At the PW91 level, S substituting for N (site 2 of 2) in B3N2P in P3m1 (1 in 8) shows an electronic DOS in a window of about ±0.4 eV centered on the Fermi energy of 0.095 states/eV per atom.
At the DFT-LDA level, Hg<sub>2</sub>STe in R3m shows an electronic DOS in a window of about ±0.4 eV centered on the Fermi energy of 0.097 states/eV per atom.
According to GGA-PBEsol, the (11-20) surface plane of Cd<sub>4</sub>As<sub>2</sub>S in P3m1 (t<sub>film</sub> = 11.1 Å) has a nearest-neighbor distance averaged over all atoms of 2.507 angstrom, a film thickness (nucleus to nucleus) of 9.651 angstrom and a shortest nearest-neighbor distance of 2.383 angstrom.
According to GGA-PBE, GaSb<sub>3</sub>SeTe<sub>5</sub> in Pm has a ΔH<sub>f</sub> of -0.16 eV/atom.
According to DFT-LDA, WRb<sub>2</sub>Cl<sub>6</sub> in Fm-3m (remark: doubtful) has an electronic DOS in a window of about ±0.4 eV centered on the Fermi energy of 0.787 states/eV per atom.
At the r²SCAN level, the (110) surface plane of HfSiO<sub>4</sub> in I4<sub>1</sub>/amd (t<sub>film</sub> = 9.4 Å) shows an electron affinity of 3.14 eV.
At the r²SCAN level, Nb substituting for Ta in TaWCN in Pmm2 (12.5% Nb) shows a lattice parameter a of 2.860 angstrom, a lattice constant b of 2.946 angstrom, a lattice parameter c of 5.082 angstrom, a doped-site bond distance d<sub>avg</sub>, averaged over the 6 nearest neighbours of 2.244 angstrom and a relative change in volume per atom of 0.013 %.
At the GGA-PBE level, a substitutional Sb impurity at the As site (Sb<sub>As</sub>) in NbTaAsP in Imm2 (site fraction 1/9) shows an electronic DOS in a window of about ±0.4 eV centered on the Fermi energy of 0.243 states/eV per atom.
According to GGA-PBE, Ga<sub>4</sub>PN<sub>3</sub> in P-43m has a cell volume per atom of 13.8 A^3/atom.
At the DFT-LDA level, a (110)-cut slab of SnTiS<sub>4</sub> (~8 Å thick, indexed on the ordered crystal's axes) shows an electron affinity of 5.75 eV.
At the DFT-LDA level, the (10-10) surface of MgS in P63mc (10.3 Å film) shows a theoretical min. direct gap of 2.484 eV.
At the MACE-MPA-0 (machine-learned potential) level, a neutral native Cd interstitial (Cd<sub>i</sub>) in Cd<sub>3</sub>Sc in P6<sub>3</sub>/mmc (Cd-rich case, periodic cell with 24 atoms) shows a defect formation enthalpy ΔH<sub>f</sub> of 1.96 eV.
According to GGA-PBE, a neutral missing Ge atom (v<sub>Ge</sub>) in a sheet of SnGeSe<sub>4</sub> (36-atom supercell) has a theoretical energy gap between occupied and unoccupied states of 0.000 eV.
At the PBEsol+D3(BJ) level, Ag2InGaO4 in P2/m shows a theoretical largest gap near E<sub>F</sub> of 0.323 eV and a theoretical energy gap between occupied and unoccupied states of 0.323 eV.
At the GGA-PBEsol level, the (110) surface plane of cubic AlAs (t<sub>film</sub> = 6.1 Å) shows a surface energy γ of 0.86 J/m^2.
At the r²SCAN+rVV10 level, Hf<sub>4</sub>CN<sub>3</sub> in Cmmm shows an electronic DOS in a window of about ±0.4 eV centered on the Fermi energy of 0.243 states/eV per atom.